Simulation summary

At the DFT-r2SCAN level, L21 Co₂CrGe (remark: metallic, and in good metals electrons carry most of the heat) shows a bulk over shear modulus of 2.25, a longitudinal sound speed of 6.35 km/s, a transverse sound speed of 3.36 km/s, a mean sound speed of 3.75 km/s, a Debye temperature of 495 K and a minimum lattice thermal conductivity of 1.4 W/(m K).
According to DFT-r2SCAN, ScTa2Ru3 (space group P4/mmm) has a unscreened plasma energy of free electrons of 3.91 eV, a least unscreened plasma energy over polarisations of 2.40 eV, a lowest plasmon of 15.66 eV, a sunlight absorbed by an opaque piece of 45 %, a daylight through a 10 nm film of 18 % and a width of hyperbolic range of 0.00 eV.
According to DFT-r2SCAN, YMgB₅O₁₀ (space group P2₁/c) has a field gradient Vzz (Y) of -11.5 ×10²¹ V/m², a field gradient's asymmetry (Y) of 0.51, a field gradient Vzz (Mg) of 1.64 ×10²¹ V/m², a field gradient's asymmetry (Mg) of 0.37, a quadrupole coupling size (Mg) of 7.91 MHz and a highest NQR line (Mg) of 2.32 MHz.
At the DFT-r2SCAN level, HfCu4Au (space group F-43m) shows a bulk modulus of 174 GPa.
At the DFT-r2SCAN level, niobium tin carbide MAX phase (space group P6₃/mmc) shows a states at the Fermi level of 0.41 per eV per atom.
According to DFT-r2SCAN, NiZn₄ (space group I4/m) has a field gradient Vzz (Ni) of 0.24 ×10²¹ V/m², a field gradient's asymmetry (Ni) of 0.00, a quadrupole coupling size (Ni) of 0.947 MHz, a highest NQR line (Ni) of 0.473 MHz, a field gradient Vzz (Zn) of 2.80 ×10²¹ V/m² and a field gradient's asymmetry (Zn) of 0.85.
At the DFT-r2SCAN level, Ca2Ni3P4 (space group P-4m2) shows a resistivity times mean free path along worst axis of 19.7 ×10⁻¹⁶ Ω m².
According to DFT-r2SCAN, Ti₆AuC₄ (space group Cmcm) has a mean Bader basin volume (Ti) of 9.2 Å³, a mean Bader basin volume (Au) of 25.5 Å³ and a mean Bader basin volume (C) of 13.4 Å³.
According to DFT-r2SCAN, Sc₂Ru (space group I4/mmm) has an interband ε2 (3 eV) of 16 and an interband ε2 (5 eV) of 10.
According to r2SCAN+rVV10, RbPuBr₅ (space group C2/c) has an electron mass (at 3° from [101]) of 6.3 m_e and an electron mass (along b) of 19 m_e.
According to DFT-r2SCAN, Y₂CoRhGa₄ (space group Amm2) has a bulk modulus of 98 GPa.
According to r2SCAN+rVV10, Cs₂CrS₄ (space group Pnma) has a calculated least direct gap of 1.13 eV.
At the r2SCAN shifted to the HSE06 gap level, Fr₃BeH₅ (space group I4/mcm) shows a refractive index at 589 nm (across c) of 1.83 and a refractive index at 589 nm (along c) of 1.85.
At the r2SCAN+rVV10 level, Co₂SnTa₄Se₁₂ (space group C2/m) shows a mean Bader basin volume (Co) of 11.1 Å³, a mean Bader basin volume (Sn) of 25.9 Å³, a mean Bader basin volume (Ta) of 13.1 Å³ and a mean Bader basin volume (Se) of 27.0 Å³.
At the DFT-r2SCAN level, BaCu₃As₂ (space group C2/m) shows a resistivity times mean free path along worst axis of 58.0 ×10⁻¹⁶ Ω m².
According to r2SCAN+U, BaCu(CO₃)₂ (space group P1̄) has an energy of formation of -1.9 eV/atom.
According to DFT-r2SCAN, CuAgZn₆ (space group P6̄m2) has an interband ε2 (3 eV) of 17 and an interband ε2 (5 eV) of 3.3.
At the DFT-r2SCAN level, LaPtCu (space group P-6m2) shows a nearest neighbours (Pt–Cu) of 2.52 Å and a nearest neighbours (La–Cu) of 3.20 Å.
According to DFT-r2SCAN, ZrNb₃Al₂C₂ (space group P3m1) has a bulk modulus of 171 GPa.
According to DFT-r2SCAN, Pd₈AgGe₂ (space group Immm) has an electrons per atom (filled shells, Pd 4d) of 9.4, a band centre from the Fermi level (filled shells, Pd 4d) of -2.70 eV, an electrons per atom (filled shells, Ag 4d) of 9.8, a band centre from the Fermi level (filled shells, Ag 4d) of -4.34 eV, an electrons per atom (filled shells, Ge 4s) of 1.4 and a band centre from the Fermi level (filled shells, Ge 4s) of -9.35 eV.
According to DFT-r2SCAN, PdCu2Ag (space group P4/mmm) has a calculated band gap of 0.0 eV.
According to r2SCAN with spin–orbit coupling, Sr(HF₂)₂ (space group Fddd) has a valence spin splitting of 0.00 meV, a valence spin splitting coefficient α of 0.00 eV Å, a conduction spin splitting of 0.00 meV and a conduction spin splitting coefficient α of 0.00 eV Å.
At the DFT-r2SCAN level, AcBeGeH (space group P3m1) shows an electrons per atom (filled shells, Ge 4p) of 2.9, a band centre from the valence band top (filled shells, Ge 4p) of -1.71 eV, an electrons per atom (filled shells, H 1s) of 0.9 and a band centre from the valence band top (filled shells, H 1s) of -5.14 eV.
At the DFT-r2SCAN level, barium hexafluorohafnate (space group R3̄m) shows an elastic constant (C11) of 101 GPa, an elastic constant (C12) of 46.2 GPa, an elastic constant (C13) of 25.5 GPa, an elastic constant (C33) of 107 GPa, an elastic constant (C44) of 16.6 GPa and an elastic constant (C14) of -2.7 GPa.